| compound | space group | method | remark | lowest zone-center optical phonon frequency (negative if imaginary) [cm^-1] |
|---|---|---|---|---|
| C5Mo2Ti2W | R3m, no. 160 | PET-OMat-S (machine-learned potential) | - | -36.00 |
| Y3Pt3Sn | Cmcm | r2SCAN | doubtful: it relaxed to a cell whose proportions differ from the given one's by over 8% | 35.82 |